DFT results

compound, case, method, remark, Nb 3d5/2 BE shift from Nb with 5 bonded Cl neighbors in NbCl5 vapor [eV]
gaseous pentakis(dimethylamido)niobium (Nb(NMe2)5), "Nb atom (bonded to 5 N), isolated molecule", PBEsol ΔSCF on r2SCAN+rVV10 geometries, "its lab check passed, but lacked some of these elements; less sure for a transition metal in a compound", -4.41